DFT results

compound  space group  theory  energy of mixing ΔE_mix (reference states: MgZnTe2 and MgCdTe2, both in space group I-42d) [meV/atom]
magnesium zinc cadmium telluride (Mg2ZnCdTe4)  I-4  PET-OMat-S+D3(BJ) (machine-learned potential)  1.374